DFT results

| Crystal | System | Functional | Remark | Initial-state O 1s binding energy relative to the average for oxygen in the defect-free film [eV] | O 1s binding energy shift in the initial-state approximation, relative to the same atom without the defect [eV] |
|---|---|---|---|---|---|
| a-InGaZnO₄ cooled at a rate of 3 × 10¹² K/s | O atom (bonded to 1 In, 1 Ga and 2 Zn; 2.82 Å from the defect) (the higher in shift of 2 such) at an O vacancy holding one H (charge -1; as H on metal; the missing O was bonded to 1 In, 1 Ga and 2 Zn; nearest metals Ga at 1.2 Å, Ga at 1.7 Å, Ga at 2.8 Å, Zn at 3.0 Å and In at 3.3 Å) | r²SCAN | not checked against measurements; a learned potential made the glass; it may ionize in a larger cell; metals trap two of the electrons, and in HSE06 such forms are almost never as stable as charge +1; without the cell's charged background, about 0.2 eV higher per unit of positive charge; with the core hole its sign may differ | 0.02 | -0.44 |